formula & case & method & remark & result \\
\hline
vacuum-separated Hf$_{0.5}$Zr$_{0.5}$O$_{2}$ (001) slab containing 6 cation planes and constructed from the non-centrosymmetric orthorhombic structure (space group Pca2_1) & polar axis c, Hf and Zr in alternate planes, with 1 × (O replaced by N on the positive face and H⁺ added on the negative face) per 26 Å² cell & LDA on r2SCAN+rVV10 geometries & not checked against measurements; rough, as the bare film leaves this phase & reaction energy per pair of surface charges added to the bare film, consuming NH$_{3}$ and releasing H$_{2}$O (negative = favorable) 2.356 eV \\
unsupported (001) nanosheet comprising 6 cationic layers of t-ZrO$_{2}$ (P42/nmc) & indexed on a 3.6 × 3.6 × 5.2 Å cell, with 2 × (O replaced by 2 F) on each face per 26 Å² cell & PBEsol on r2SCAN+rVV10 geometries & not checked against measurements; the bare film is only metastable; it may have no barrier to the lower form; only metastable & ΔE$_{rxn}$ per O exchanged for 2 F (clean-slab reference, HF consumed, H$_{2}$O formed, negative if favored) -1.736 eV \\
a free-standing (011) film of 6 cation layers cut from polar orthorhombic (Pca21) HfO2 & polar axis c, with 3 H2O taken up on each face and 1 × (H⁺ taken off on the positive face and H⁺ added on the negative face) per 37 Å² cell & HSE06 on r2SCAN+rVV10 geometries & not checked against measurements; the bare film is only metastable & H$_{2}$O adsorption energy per cell relative to the bare film (negative = favorable) -8.704 eV \\